compound & space group & theory & result \\
\hline
MoFePt2 & I4/mmm & r2SCAN & absorptive part of the interband relative permittivity at 3 eV 26; absorptive part of the interband relative permittivity at 5 eV 8.2 \\
IrZn4Ga & C2/c & r2SCAN & absorptive part of the interband relative permittivity at 0.5 eV 41; absorptive part of the interband relative permittivity at 0.75 eV 44; absorptive part of the interband relative permittivity at 1 eV 36; absorptive part of the interband relative permittivity at 1.25 eV 31; absorptive part of the interband relative permittivity at 1.5 eV 31; absorptive part of the interband relative permittivity at 2 eV 29 \\
Y3Rh2Sn3 & P-62m & r2SCAN & absorptive part of the interband relative permittivity at 3 eV 14; absorptive part of the interband relative permittivity at 5 eV 7.1 \\
ScHf$_5$Zr$_3$ & P6$_3$/mcm, hexagonal & r2SCAN & absorptive part of the interband relative permittivity at 3 eV 19; absorptive part of the interband relative permittivity at 5 eV 7.3 \\
Hf$_4$GaN$_2$ & Cmcm, orthorhombic & r2SCAN & absorptive part of the interband relative permittivity at 3 eV 13; absorptive part of the interband relative permittivity at 5 eV 7.5 \\
ScPd$_3$Ga & Cmcm, orthorhombic & r2SCAN & absorptive part of the interband relative permittivity at 0.5 eV 71; absorptive part of the interband relative permittivity at 0.75 eV 40; absorptive part of the interband relative permittivity at 1 eV 24; absorptive part of the interband relative permittivity at 1.25 eV 15; absorptive part of the interband relative permittivity at 1.5 eV 12; absorptive part of the interband relative permittivity at 2 eV 13 \\
YGaSn$_2$ & I4/mmm, tetragonal & r2SCAN & absorptive part of the interband relative permittivity at 3 eV 15; absorptive part of the interband relative permittivity at 5 eV 6.1 \\
Y$_3$NiIn$_5$ & P-62m, hexagonal & r2SCAN & absorptive part of the interband relative permittivity at 3 eV 20; absorptive part of the interband relative permittivity at 5 eV 7.6 \\